First-principles data

Al3Cu2CoZrSc2 (space group Amm2, #38) | HSE | density of states within about 0.4 eV of the Fermi level: 0.622 states/eV per atom
Al6AgSr (space group P4/mmm, #123), point defect V_Ag⁰, 32-atom cell, from the pure elements | r²SCAN | formation energy: 1.25 eV
Ga3In3As4Sb2 (space group Pm, #6), point defect Ga_Sb⁰ (next to 1 Ga and 3 In), 24-atom cell, from the pure elements | GGA-PBEsol (remark: doubtful) | formation energy: 0.77 eV
Sn4Pb2Se5Te (space group P3m1, #156), point defect V_Se⁰ (site 4 of 5), 36-atom cell, from the pure elements | r²SCAN-L (remark: doubtful: it includes the strain energy of another functional's geometry) | formation energy: 2.22 eV
Li2CsBr3 (space group P-4m2, #115), point defect Te_Br (4-fold site), 1 in 24 | HSE | lattice constant a: 4.289 Å | lattice constant c: 10.02 Å | mean distance from the doped site to its 4 nearest neighbours: 2.770 Å | change in volume per atom: 1.221 %
In3Mn2 (space group P4/m, #83) | HSE (remark: not the ground state) | net magnetic moment: 1.72 μB per atom
Pt2FeW (space group I4/mmm, #139) | MS-B86bl (remark: doubtful: it includes the strain energy of another functional's geometry) | formation energy: -0.29 eV per atom
BiAsSe (space group Pnma) | mBEEF | calculated band gap: 0.00 eV
LiNbO3-type ZnGeO3 (space group R3c), Co substituting for Zn, 1 in 8 | r²SCAN | net spin moment of the cell: 3 μB | largest spin moment on one atom: 2.589 μB
PdRb2H4(100) surface (space group I4/mmm, #139), 15.0 Å film | r²SCAN | electron affinity: 1.91 eV
Al2Fe3Si(10-10) surface (space group P63/mmc, #194), 4.1 Å film | PBEsol+DMFT | largest lasting moment of a d shell in the paramagnet: 1.806 μB | largest instantaneous moment of a d shell: 2.285 μB | mass enhancement of the quasiparticles: 4.077
Ge8Si5C3 (space group Cm, #8), point defect V_Si⁰ (site 5 of 5), 48-atom cell | GAM | density of states within about 0.4 eV of the Fermi level: 0.197 states/eV per atom
Mn6Rh5Pd (space group Cmmm), (010) surface, 6.4 Å film | HSE | calculated band gap: 0.00 eV
BaN3Cl(010) surface (space group P21/m, #11), 6.7 Å film | PET-MAD-S 1.6 (machine-learned potential) | surface energy: 0.41 J/m²
MoV5 (space group Cmmm, #65) | HISS (remark: doubtful: it relaxed to a cell whose proportions differ from the given one's by over 8%) | density of states within about 0.4 eV of the Fermi level: 0.724 states/eV per atom
Rh9Ta2Pu (space group P-3m1, #164) | GGA-PBEsol | volume: 14.7 Å³ per atom
AlIn3O6(11-20) surface (space group P-6m2, #187), 5.1 Å film | SevenNet-0 (machine-learned potential) | surface energy: 0.97 J/m²
Mo2SSeTe2 (space group Cm), sheet, 1 layer | HSE06+BSE | binding energy of the lowest direct exciton: 0.460 eV | energy of the lowest bright exciton: 1.432 eV
Cd8SeTe7 (space group R3m), Cl substituting for Te (site 5 of 7), 14.3% Cl | HSE (remark: doubtful: the moment doesn't fit the electron count, so bands are partly filled on this k-mesh) | calculated gap between filled and empty levels: 0.000 eV | net spin moment of the cell: 0.778 μB | largest spin moment on one atom: 0.194 μB
Ga4Mn3(10-11) surface (space group R-3m, #166), 10.6 Å film | HSE (remark: doubtful: it includes the strain energy of another functional's geometry) | surface energy: 0.64 J/m²
Ni2PtCo3Mn2 (space group Cmmm, #65) | r²SCAN+rVV10 | density of states within about 0.4 eV of the Fermi level: 0.689 states/eV per atom | spin polarisation near the Fermi level: -50.04 % | largest spin moment on one atom: 3.697 μB
Pb6Se5Te(10-10) surface (space group P-3m1, #164), 11.3 Å film | r²SCAN | ionization potential: 5.01 eV
CdPb2Se2Te(11-20) surface (space group P-3m1, #164), 8.6 Å film | TASK | calculated band gap: 2.07 eV
Fe4ScAs2 (space group P42/mnm, #136) | r²SCAN | net magnetic moment: 1.24 μB per atom
Al12Cr, (001)-oriented slab, about 8 Å thick | HSE (remark: doubtful) | work function: 4.05 eV
NiNbHfGe2 (space group C2/m, #12), point defect Cu_Ni, 1 in 6 | HSE12s | density of states within about 0.4 eV of the Fermi level: 0.365 states/eV per atom
Sn4Cu3PdLa2 (space group C222, #21), point defect Ge_Sn (site 2 of 3), 1 in 12 | HSE | density of states within about 0.4 eV of the Fermi level: 0.354 states/eV per atom
Mo4TiS8Se2, point defect Ti_Mo⁰ (site 2 of 4) in a sheet, 30-atom cell | r²SCAN+SOC (remark: doubtful) | work function: 5.63 eV
MoPO5 (space group P4/n) | rSCAN | largest spin moment on one atom: 0.400 μB
PdZr2S4 (space group I41/amd, #141), point defect Zr_Pd⁰, 28-atom cell | GGA-PBEsol | mean outward shift of the defect site's first shell of neighbours: 0.064 Å | largest shift of a host atom: 0.150 Å
Sr3Sn12P2Se13 (space group P1), far pair | HSE (remark: doubtful: it includes the strain energy of another functional's geometry) | interaction energy of the pair (negative for attraction): -0.226 eV
SnZnBa2(110) surface (space group Fm-3m, #225), 11.6 Å film | HSE (remark: doubtful: the gap is so narrow that the bands may be crossed or inverted) | calculated band gap: 0.11 eV